Computed values

| crystal | system | method | remark | initial-state O 1s binding energy relative to the average for oxygen in the defect-free film [eV] | defect-induced initial-state shift in the O 1s binding energy of the same atom [eV] |
|---|---|---|---|---|---|
| InGaZnO4 in a low-density amorphous state at 5.24 g/cm³ | O atom (bonded to 1 In, 1 Ga and 1 Zn; 2.76 Å from the defect) at an O vacancy holding one H (charge +1; as H on metal; the missing O was bonded to 1 In, 1 Ga and 1 Zn; nearest metals Ga at 1.6 Å, Zn at 2.1 Å, In at 2.5 Å, Zn at 3.0 Å and In at 3.6 Å) | DFT (r2SCAN) | not checked against measurements; a learned potential made the glass; without the cell's charged background, about 0.2 eV higher per unit of positive charge; with the core hole its sign may differ | -0.05 | 0.12 |